Computed values

| Compound | Space group | System | Functional | Remark | Result |
|---|---|---|---|---|---|
| tetragonal BaRh₂GeP(100) surface | I4mm | 8.0 Å slab | r2SCAN | - | surface energy σ 1.2 J m-2 |
| rhombohedral Ni₂CuAl₄(112̄0) surface | R3m | 4.1 Å slab | vdW-DF2 | doubtful: the k-mesh, or the interpolation on it, may be too coarse | density of states within about 0.2 eV of the Fermi energy 0.601 states/eV per atom |
| tetragonal Cu₅Zn₂Al(100) surface | I4/mmm | 9.3 Å slab | r2SCAN | - | surface energy σ 1.6 J m-2 |
| tetragonal WMo₂O₆(100) surface | P4₂/mnm | 9.8 Å slab | HSE03 | - | computed band-gap energy 0.0 eV |